We ran HSE06 on WSe3 (Pm-3m) (+0.8% biaxial strain in the (001) plane) and found that its calculated E$_{gap}$ is 0.0 eV.
We ran HISS+SOC on monoclinic Mg$_{3}$PBrI$_{2}$ (Pm) and found that its calculated E$_{gap}$ is 3.5 eV.
When SrAgO2 (C2/m) (+1.2% uniaxial strain along [001]) is calculated with SOGGA11-X, the calculated E$_{gap}$ is 3.3 eV.
We ran HSE06 on InGa2AlN2As2 (Pm) (at 4 GPa) and found that its calculated E$_{gap}$ is 0.0 eV.
We ran M08-HX on cubic NaMgAs (F-43m) and found that its calculated E$_{gap}$ is 3.8 eV.
We ran r²SCAN+SOC on rhombohedral Y$_{2}$PdTe (R3m) and found that its calculated E$_{gap}$ is 0.0 eV.
When LuAg2GaS4 (I-4) is calculated with HSE06, the calculated E$_{gap}$ is 2.7 eV.
We ran HISS+SOC on MgHgBeS3 (Imm2) and found that its calculated E$_{gap}$ is 3.0 eV.
When tetragonal CsBeAs (P4/nmm) is calculated with GW (G₀W₀@PBE), the calculated E$_{gap}$ is 1.3 eV.
We ran HSE06+D3(BJ) on triclinic SbI$_{3}$Br$_{2}$Cl$_{6}$ (P-1) (at 3 GPa) and found that its calculated E$_{gap}$ is 2.0 eV.
We ran BEEF-vdW on hexagonal MoRu$_{7}$ (P-6m2) and found that its calculated E$_{gap}$ is 0.0 eV.
When cubic CuGaC$_{4}$N$_{4}$ (P-43m) (under uniaxial strain of -0.75% in the [111] direction) is calculated with PBEsol+DMFT, the calculated E$_{gap}$ is 5.4 eV.
We ran HSE06 on cubic IrAsS (P2$_{1}$3) (lattice fixed to that of IrSbS) and found that its calculated E$_{gap}$ is 2.3 eV.
When Ta$_{2}$GaC MAX phase (biaxially strained by -1.2% in the (0001) plane) is calculated with HSE06, the calculated E$_{gap}$ is 0.0 eV.
We ran HSE06 on zeta-Nb$_{2}$O$_{5}$ and found that its calculated E$_{gap}$ is 4.1 eV. When Nb2O5 (phase not stated) is measured, the band gap is 3.4 eV (n-type).
We ran r2SCAN on rhombohedral MgCdZn$_{3}$Te$_{5}$ (R3m) and found that its calculated E$_{gap}$ is 1.6 eV.
We ran HSEsol on rhombohedral Pb$_{2}$Cd$_{2}$SSe$_{3}$ (R3m) (lattice fixed to that of Sn$_{2}$Cd$_{2}$SSe$_{3}$) and found that its calculated E$_{gap}$ is 0.8 eV.
When hexagonal Mg$_{2}$AgAl (P6$_{3}$/mmc) is calculated with r²SCAN+SOC, the calculated E$_{gap}$ is 0.0 eV.
When cubic Sc$_{6}$Sn$_{2}$C (Fm-3m) (lattice fixed to that of Sc$_{6}$Sn$_{2}$O) is calculated with HSE12, the calculated E$_{gap}$ is 0.0 eV.
When monoclinic InAl$_{2}$GaAs$_{2}$Sb$_{2}$ (Pm) (biaxially strained by -1.5% in the (010) plane) is calculated with HISS+SOC, the calculated E$_{gap}$ is 0.9 eV.
When tetragonal NbRhAg$_{2}$ (P4/mmm) (lattice fixed to that of NbRhCo$_{2}$) is calculated with PBEsol, the calculated E$_{gap}$ is 0.0 eV.
When rhombohedral Cd$_{4}$HgSSe$_{4}$ (R3m) (biaxially strained by +1.6% in the (0001) plane) is calculated with HSE06, the calculated E$_{gap}$ is 0.9 eV.
We ran HSE06 on trigonal Au$_{2}$SnSTe$_{2}$ (P3m1) and found that its calculated E$_{gap}$ is 0.0 eV.
When monoclinic ordered AlP$_{0.4}$As$_{0.6}$ (C2) is calculated with vdW-DF-C09, the calculated E$_{gap}$ is 1.5 eV.